Within DFT-PBEsol, Ga substituting for In in K2TlInO4 in P2/m (1 in 4) is found to have a substitution energy of -0.11 eV. P replacing O in alpha-lithium oxide (1 in 16) was studied in DFT (LDA) (remark: doubtful: it includes the strain energy of another functional's geometry), where its substitution energy equals 8.10 eV. Within PET-MAD-S 1.6 (machine-learned potential), Cd replacing In in hexagonal Mg4Pt2InAl in P-6m2 (1 in 4) is found to have a substitution energy of 0.48 eV. Within hybrid DFT (HSE06), In replacing Ge in rhombohedral ZnGeSn2O6 in R3 (1 in 4) (remark: doubtful: it includes the strain energy of another functional's geometry) is found to have a substitution energy of -1.49 eV. Within DFT-PBEsol, W replacing Pt in cubic platinum pernitride in Pa-3 (1 in 8) is found to have a substitution energy of 1.38 eV. Within BEEF-vdW, Re replacing Cu in orthorhombic SrCuO2 (1 in 8) (remark: doubtful: it includes the strain energy of another functional's geometry) is found to have a substitution energy of 0.50 eV. Co replacing Ni in trigonal Rh7Ni2 in P-31m (1 in 6) was studied in DFT (r2SCAN), where its substitution energy equals -0.05 eV. Within MS-PBEl, Na replacing Ta in cubic TaCr2 in Fd-3m (1 in 8) is found to have a substitution energy of 4.27 eV.